a free-standing (110) film of 7 cation layers cut from monoclinic (P21/c) HfO2, bare
functional: r2SCAN+rVV10
remark: not checked against measurements
surface stress fxx (x along the 5.25 Å cell edge, tensile > 0): -0.57 N/m
in-plane surface stress normal to the 5.25 Å lattice vector (positive = tensile): 4.49 N/m
magnitude of the surface shear stress along the 5.25 Å cell edge: 0.03 N/m